We ran r²SCAN on an In atom (with a share of the trapped electrons; neighbours O at 2.08, 2.22 and 2.26 Å; nearest metal In at 2.93 Å; 3.18 Å from the defect) at interstitial H (charge -1; as a hydroxyl; nearest metals In at 2.4 Å, In at 2.6 Å, In at 2.6 Å, In at 2.9 Å and In at 2.9 Å) in amorphous-phase In₂O₃ (remark: not checked against measurements; a learned potential made the glass; it may ionize in a larger cell; metals trap two of the electrons, and in HSE06 such forms are almost never as stable as charge +1; includes a lasting rearrangement of the glass; without the cell's charged background, about 0.2 eV higher per unit of positive charge; with the core hole its sign may differ) and found that its initial-state In 1s binding energy relative to the average for indium in the defect-free film is 0.40 eV and its initial-state ΔBE(In 1s) vs. the same atom without the defect is 0.18 eV.

When an In atom (bonded to 5 O; 3.99 Å from the defect) at an O vacancy (charge +2; the missing O was bonded to 2 In and 2 Zn; nearest metals Zn at 1.8 Å, In at 2.6 Å, Zn at 2.6 Å, In at 2.7 Å and In at 3.4 Å) in amorphous mixed oxide of indium, gallium and zinc in the atomic proportions 2:1:3 is calculated with r²SCAN (remark: not checked against measurements; a learned potential made the glass; includes a lasting rearrangement of the glass; without the cell's charged background, about 0.2 eV higher per unit of positive charge; with the core hole its sign may differ), the initial-state In 1s binding energy relative to the average for indium in the defect-free film is -0.27 eV and the initial-state ΔBE(In 1s) vs. the same atom without the defect is -0.27 eV.

When an In atom (bonded to 5 O; 2.48 Å from the defect) at an O vacancy holding one H (charge -1; as H on metal; the missing O was bonded to 4 In; nearest metals In at 2.0 Å, In at 2.0 Å, In at 2.5 Å, In at 2.5 Å and Zn at 3.4 Å) in amorphous mixed oxide of indium, gallium and zinc in the atomic proportions 10:1:1 is calculated with r²SCAN (remark: not checked against measurements; a learned potential made the glass; it may ionize in a larger cell; metals trap two of the electrons, and in HSE06 such forms are almost never as stable as charge +1; without the cell's charged background, about 0.2 eV higher per unit of positive charge; with the core hole its sign may differ), the initial-state In 1s binding energy relative to the average for indium in the defect-free film is 0.24 eV and the initial-state ΔBE(In 1s) vs. the same atom without the defect is 0.21 eV.

When an In atom (bonded to 5 O; 4.00 Å from the defect) at an O vacancy holding two H (charge +2; as one H on metal and a hydroxyl; the missing O was bonded to 3 In and 1 Ga; nearest metals In at 2.1 Å, Ga at 2.2 Å, In at 2.2 Å, In at 2.5 Å and In at 3.4 Å) in amorphous InGaO_x (In/Ga = 3/1) is calculated with r²SCAN (remark: not checked against measurements; a learned potential made the glass; without the cell's charged background, about 0.2 eV higher per unit of positive charge; with the core hole its sign may differ), the initial-state In 1s binding energy relative to the average for indium in the defect-free film is 0.32 eV and the initial-state ΔBE(In 1s) vs. the same atom without the defect is 0.14 eV.

When an In atom (bonded to 5 O; to 6 O without the defect; 2.17 Å from the defect) at an O vacancy (charge +2; the missing O was bonded to 2 In and 2 Zn; nearest metals In at 2.0 Å, In at 2.2 Å, Zn at 2.6 Å, Zn at 2.9 Å and Zn at 3.1 Å) in amorphous mixed oxide of indium, gallium and zinc in the atomic proportions 3:1:1 is calculated with r²SCAN (remark: not checked against measurements; a learned potential made the glass; includes a lasting rearrangement of the glass; without the cell's charged background, about 0.2 eV higher per unit of positive charge; with the core hole its sign may differ), the initial-state In 1s binding energy relative to the average for indium in the defect-free film is -0.10 eV and the initial-state ΔBE(In 1s) vs. the same atom without the defect is 0.40 eV.

We ran r²SCAN on an In atom (bonded to 5 O; to 6 O without the defect; 2.20 Å from the defect) at an O vacancy (charge 0; the missing O was bonded to 2 In and 2 Ga; nearest metals Ga at 1.5 Å, In at 1.8 Å, In at 2.2 Å, Ga at 2.5 Å and Ga at 3.7 Å) in amorphous InGaO_x (In/Ga = 1/2) (remark: not checked against measurements; a learned potential made the glass; with the core hole its sign may differ) and found that its initial-state In 1s binding energy relative to the average for indium in the defect-free film is 0.23 eV and its initial-state ΔBE(In 1s) vs. the same atom without the defect is 0.50 eV.

When an In atom (with a share of the trapped electrons; neighbours O at 2.14, 2.14, 2.14 and 2.61 Å; nearest metal In at 2.86 Å; 1.62 Å from the defect) at an O vacancy with one H 2.6 Å away (charge -1; as H on metal; the missing O was bonded to 2 In and 2 Zn; the metals nearest to the vacant site are In at 1.6 Å, In at 2.0 Å, Zn at 2.2 Å, Zn at 2.3 Å and Ga at 3.4 Å) in low-density a-InGaZnO₄ model with ρ = 5.24 g·cm⁻³ is calculated with r²SCAN (remark: not checked against measurements; a learned potential made the glass; metals trap two of the electrons, and in HSE06 such forms are almost never as stable as charge +1; without the cell's charged background, about 0.2 eV higher per unit of positive charge; with the core hole its sign may differ), the initial-state In 1s binding energy relative to the average for indium in the defect-free film is -0.25 eV and the initial-state ΔBE(In 1s) vs. the same atom without the defect is 0.12 eV.

When an In atom (bonded to 5 O; to 6 O without the defect; 2.73 Å from the defect) at an O vacancy (charge +2; the missing O was bonded to 3 In and 1 Zn; nearest metals In at 2.0 Å, Zn at 2.3 Å, In at 2.4 Å, In at 2.7 Å and In at 3.5 Å) in amorphous In-Zn oxide (In:Zn = 1:3) is calculated with r²SCAN (remark: not checked against measurements; a learned potential made the glass; includes a lasting rearrangement of the glass; without the cell's charged background, about 0.2 eV higher per unit of positive charge; with the core hole its sign may differ), the initial-state In 1s binding energy relative to the average for indium in the defect-free film is 0.03 eV and the initial-state ΔBE(In 1s) vs. the same atom without the defect is 0.04 eV.

When an In atom (bonded to 5 O; 3.91 Å from the defect) at an O vacancy holding two H (charge +2; as one H on metal and a hydroxyl; the missing O was bonded to 1 In, 2 Ga and 1 Zn; nearest metals Ga at 1.7 Å, Zn at 2.0 Å, In at 2.2 Å, Ga at 2.9 Å and In at 3.8 Å) in amorphous In-Ga-Zn oxide (In:Ga:Zn = 2:1:1) is calculated with r²SCAN (remark: not checked against measurements; a learned potential made the glass; without the cell's charged background, about 0.2 eV higher per unit of positive charge; with the core hole its sign may differ), the initial-state In 1s binding energy relative to the average for indium in the defect-free film is 0.35 eV and the initial-state ΔBE(In 1s) vs. the same atom without the defect is -0.05 eV.

When an In atom (bonded to 4 O; 3.34 Å from the defect) at an O vacancy (charge +2; the missing O was bonded to 3 Ga; nearest metals Ga at 2.3 Å, Ga at 2.3 Å, Ga at 2.9 Å, Zn at 3.0 Å and Ga at 3.0 Å) in amorphous mixed oxide of indium, gallium and zinc in the atomic proportions 1:4:1 is calculated with r²SCAN (remark: not checked against measurements; a learned potential made the glass; includes a lasting rearrangement of the glass; without the cell's charged background, about 0.2 eV higher per unit of positive charge; with the core hole its sign may differ), the initial-state In 1s binding energy relative to the average for indium in the defect-free film is 0.29 eV and the initial-state ΔBE(In 1s) vs. the same atom without the defect is -0.12 eV.

We ran r²SCAN on an In atom (neighbours O at 2.05, 2.05, 2.13, 2.13 and 2.48 Å; nearest metal Zn at 3.21 Å; 3.12 Å from the defect) at interstitial H (charge +1; as a hydroxyl; nearest metals Zn at 2.3 Å, Zn at 2.4 Å, In at 2.7 Å, Zn at 2.9 Å and In at 2.9 Å) in amorphous InZnO_x (In/Zn = 2/1) (remark: not checked against measurements; a learned potential made the glass; without the cell's charged background, about 0.2 eV higher per unit of positive charge; with the core hole its sign may differ) and found that its initial-state In 1s binding energy relative to the average for indium in the defect-free film is 0.08 eV and its initial-state ΔBE(In 1s) vs. the same atom without the defect is 0.23 eV.

We ran r²SCAN on an In atom (bonded to 4 O; 3.59 Å from the defect) at an O vacancy holding two H (charge 0; as two H on metals; the missing O was bonded to 1 In and 3 Zn; nearest metals Zn at 1.8 Å, In at 1.8 Å, Zn at 2.2 Å, Zn at 2.7 Å and In at 3.2 Å) in amorphous In-Zn oxide (In:Zn = 1:2) (remark: not checked against measurements; a learned potential made the glass; with the core hole its sign may differ) and found that its initial-state In 1s binding energy relative to the average for indium in the defect-free film is 0.27 eV and its initial-state ΔBE(In 1s) vs. the same atom without the defect is 0.11 eV.